Simulation summary

crystal	case	theory	remark	quadrupole coupling C_Q of ¹⁷O [MHz]	field-gradient asymmetry η
low-density amorphous InGaZnO4 (4.75 g/cm³)	O atom (bonded to 2 Ga and 1 Zn; 3.43 Å from the defect) at an O vacancy (charge +2; the missing O was bonded to 3 In; nearest metals In at 2.2 Å, In at 2.3 Å, In at 2.6 Å, Ga at 3.3 Å and Zn at 3.7 Å)	r2SCAN	such values missed their lab check; a learned potential made the glass; includes a lasting rearrangement of the glass	5.86	0.31